formula; space group; theory; remark; net magnetic moment [μB/atom]
GaS2; P21; r2SCAN+rVV10; -; 0.00
SrCoPd; No. 74; r²SCAN; -; 0.56
Tl2Te3O7; No. 2; r2SCAN+rVV10; -; 0.00
SrPbTc2O6; R32; r²SCAN; -; 0.00
Al5GeV3SiO16; No. 1; HSE06; -; 0.00
Ge3Se7; No. 20; r2SCAN+rVV10; -; 0.00
LiCuMgSnSe4; No. 82; r2SCAN+rVV10; -; 0.00
Nb2V4O9; No. 158; r²SCAN; -; 0.00
Zr2FeN; No. 194; PBEsol; -; 0.21
CuInZrTe4; No. 6; r2SCAN+rVV10; -; 0.00
Cu2ZrO3; P1; r²SCAN; -; 0.00
Sc2Au3P4; R-3m; r2SCAN+rVV10; -; 0.00
Sr2Al2O5; No. 9; r²SCAN; -; 0.00
Al4Si4C7; No. 166; r²SCAN; -; 0.00
NiSc2O4; P-1; r2SCAN+U; -; 0.00
GeNbSbO5; P21; r2SCAN+rVV10; -; 0.00
YTi15O24; No. 148; r2SCAN+U; -; 0.38
Y2MnBBi; P2; r2SCAN+rVV10; the magnetic order is undecided; 0.22
Rb7LiGe6Si2; Pa-3; r²SCAN; -; 0.00
Rh2OS2; No. 73; r2SCAN+rVV10; -; 0.00
AsTeO4Br; No. 85; r2SCAN+rVV10; -; 0.00
Be3BO4; P-42m; HSE06; -; 0.00
TcNiSi2; No. 4; r²SCAN; -; 0.00
CoOF; No. 11; r2SCAN+U+rVV10; -; 0.00
SiSO4; No. 1; r2SCAN+rVV10; -; 0.00
MgNpRuO6; No. 2; r²SCAN; the magnetic order is undecided; 0.07
MnAuNbS4; No. 156; r2SCAN+rVV10; -; 0.00
SrCo2GeO6; No. 40; r2SCAN+U; -; 0.00
B2 CsAu; -; r2SCANh; -; 0.00
Fe3Au; No. 223; r²SCAN; -; 2.25
KMn4F12; No. 148; r2SCAN+U; -; 1.00
In2Ge2Te5; No. 44; r2SCAN+rVV10; -; 0.00